First-principles data

ordered TiSi1.25Ge0.75 in Cm was studied in SG4 (remark: doubtful: the average over energy may be far from the value at the Fermi level itself, and can even change the other way), where its electronic DOS in a window of about ±0.4 eV centered on the Fermi energy equals 0.306 states/eV per atom.
A (100)-oriented slab of TiPt8 (about 8 Å thick, with Rh for the outermost Pt) was studied in DFT-HSE06, where its electronic DOS in a window of about ±0.2 eV centered on the Fermi energy equals 0.781 states/eV per atom.
Within MS-B86bl, the Ba3MgAg2 (110) surface in P4/mmm (11.4 Å film) is found to have a vacuum work function of 2.1 eV.
The (010) surface of SiGe in P21/m (3.9 Å film, hydrogen-capped) was studied in DFT-HSE06, where its computed min. direct gap equals 2.817 eV.
Within DFT-HSE06, the Hg2NbF6 (10-10) surface in P-31m (17.3 Å film) (remark: doubtful: it includes the strain energy of another functional's geometry) is found to have a surface energy γ of 0.1 J m-2.
W_{V} (site 2 of 2) in ordered Ta1.5Nb0.5VC3 in P3m1 (1 in 8) was studied in HSEsol (remark: doubtful: the cells may differ in a second way, such as a distortion that only some of them made, so their differences needn't come from the stated change), where its electronic DOS in a window of about ±0.4 eV centered on the Fermi energy equals 0.265 states/eV per atom.
Within DFT-HSE06, ordered MnCo4Al1.5In1.5 in Pm is found to have a computed band-gap energy of 0.0 eV.
Co7Ag in Cm was studied in DFT-r2SCAN, where its electronic DOS in a window of about ±0.4 eV centered on the Fermi energy equals 0.789 states/eV per atom, its electron spin polarization in an energy window around EF equals -65.99 % and its highest spin magnetic moment among all atomic sites equals 1.936 Bohr magnetons.
SrBiO3 in R-3 was studied in DFT-PBEsol, where its polycrystalline shear modulus in the Voigt-Reuss-Hill approximation equals 42.54 GPa, its Young's modulus (Voigt–Reuss–Hill average) equals 112.8 GPa, its elastic stiffness coefficient c11 equals 202.5 GPa, its elastic stiffness coefficient c12 equals 97.20 GPa, its elastic stiffness coefficient c13 equals 65.60 GPa and its elastic stiffness coefficient c33 equals 137.2 GPa.
Within DFT-r2SCAN, a neutral Cu interstitial in La5YSb6 in C2/m (36-atom cell) is found to have an electronic DOS in a window of about ±0.4 eV centered on the Fermi energy of 0.141 states/eV per atom.
A (11-20)-oriented slab of LaYO2 (about 13 Å thick (on the ordered crystal's own axes), with Lu for the outermost La) was studied in DFT-r2SCAN, where its vacuum work function equals 2.5 eV.
Within MACE-MPA-0 (machine-learned potential), ordered Ta0.5Nb1.5SnO6 in P1 is found to have a V/N of 14 Å³/atom.
Within HISS, neutral v_{O} (site 2 of 5) in Ca2VMnO7 in Cm (33-atom cell) is found to have a computed largest gap near EF of 3.812 eV, a computed HOMO-LUMO gap of 3.812 eV, a net spin magnetisation per cell of 8 Bohr magnetons and a highest spin magnetic moment among all atomic sites of 2.519 Bohr magnetons.
Neutral V_{Sc} in Sc2TiPt9 in P4/mmm (24-atom cell) was studied in DFT-r2SCAN, where its electronic DOS in a window of about ±0.4 eV centered on the Fermi energy equals 0.670 states/eV per atom.
Ge substituting for Si (5-fold site) in La2Pt4CuSi3 in C222 (1 in 9) was studied in N12 (remark: doubtful: it includes the strain energy of another functional's geometry), where its substitutional energy equals 0.5 eV.
Within SG4, a neutral Hf vacancy in HfZr2N in Immm (36-atom cell) is found to have an electronic DOS in a window of about ±0.4 eV centered on the Fermi energy of 0.673 states/eV per atom.
Within DFT-r2SCAN, Fe substituting for Co in CoPd3Ni4 in C2/m (1 in 4) is found to have an electronic DOS in a window of about ±0.4 eV centered on the Fermi energy of 0.973 states/eV per atom, an electron spin polarization in an energy window around EF of -69.75 %, a net spin magnetisation per cell of 25.94 Bohr magnetons and a highest spin magnetic moment among all atomic sites of 3.317 Bohr magnetons.
Within rVV10, Se_{Sb} in rhombohedral antimony telluride in R-3m (1 in 14) is found to have a computed HOMO-LUMO gap of 0.000 eV.
TiNb2Mo5 in I4/mmm was studied in SCAN+rVV10, where its E_f equals -0.1 eV per atom.
Sr5Pt2Sn in I4/mcm was studied in AM05 (remark: doubtful: it includes the strain energy of another functional's geometry), where its E_f equals -0.6 eV per atom.
the ordered Cd0.5Hg0.5S (010) surface in Pmc21 (21.5 Å film) was studied in vdW-DF3-opt2, where its IP equals 6.0 eV.
Within r2SCAN+rVV10, the (11-20) surface of Cd3S2Te in P3m1 (8.5 Å film) is found to have a surface energy γ of 0.4 J m-2.
the SrNi2F6 (11-20) surface in P-31m (7.8 Å film) was studied in DFT-r2SCAN, where its IP equals 6.6 eV.
The (001) surface of La3InSn3 in C2/m (14.7 Å film) was studied in EV93, where its vacuum work function equals 2.6 eV.
Neutral V_{N} (next to 1 Ti and 5 Zr) in Zr2TiNbN4 in P4mm (32-atom cell) was studied in DFT-PBEsol, where its electronic DOS in a window of about ±0.4 eV centered on the Fermi energy equals 0.400 states/eV per atom.
Er3GaO in Pm-3m was studied in DFT-HSE06, where its electronic DOS in a window of about ±0.4 eV centered on the Fermi energy equals 0.531 states/eV per atom, its electron spin polarization in an energy window around EF equals 0.48 % and its highest spin magnetic moment among all atomic sites equals 2.998 Bohr magnetons.
Within DFT-PBEsol, the (100) surface of LaRhGeO in P4/nmm (8.2 Å film) is found to have a vacuum work function of 3.7 eV.
Within PET-MAD-S 1.6 (machine-learned potential), neutral Mg_{Zn} in MgLaZn2In in I-4m2 (25-atom cell, from the pure elements) is found to have a defect formation enthalpy ΔHf of 0.7 eV.
Within r2SCAN+D3(BJ)-ATM+SOC, Ta_{Y} in AlB2-type yttrium diboride in P6/mmm (1 in 8) is found to have an electronic DOS in a window of about ±0.4 eV centered on the Fermi energy of 0.238 states/eV per atom.
S_{Te} (site 1 of 5) in MgCd5SeTe5 in Pm (1 in 10) was studied in DFT (LDA) (remark: doubtful: it includes the strain energy of another functional's geometry), where its substitutional energy equals -0.5 eV.
Rb2MgCdF6 in Fm-3m was studied in BEEF-vdW, where its computed band-gap energy equals 5.5 eV.
Within DFT-r2SCAN, neutral V_{Al} (8-fold site) in RhAl3 in P42/mnm (32-atom cell) is found to have a mean outward relaxation of the nearest neighbours around the defect of -0.129 Å and a displacement d_max of the most displaced host atom of 0.485 Å.